We ran PBEsol on HSE06 geometries on the vacancy-Ta pair (Vac_{O}–Ta_{Zr}) in monoclinic ZrO2 (charge 0, spin 1/2, on the O site with 4 Zr at a mean 2.21 Å, about C1 symmetry, nucleus: Zr with 6 O at 2.04 to 2.31 Å, 3.32 Å from the atom with the most spin) (remark: hardly checked against measurements for such a metal; the isotropic part is numerically unsure by about 3 MHz; the isotropic part lacks core polarization) and found that its isotropic ⁹¹Zr hyperfine coupling a is 5.16 MHz.

When the N-F pair (N_{O}–F_{O}) in ordered Hf0.5Zr0.5O2 in Pc (polar orthorhombic phase, Hf and Zr in alternate (001) planes, charge +1, spin 1/2, on the O site with 1 Hf and 2 Zr at a mean 2.11 Å and the O site with 2 Hf and 1 Zr at a mean 2.11 Å, about C1 symmetry, nucleus: Zr with 6 O at 2.03 to 2.30 Å and 1 N at 2.22 Å, 2.22 Å from the atom with the most spin) is calculated with DD-PBE0 on HSE06 geometries (remark: this charge is never the stable one; the isotropic part is numerically unsure by about 3 MHz; the isotropic part lacks core polarization), the isotropic ⁹¹Zr hyperfine coupling a is 9.63 MHz.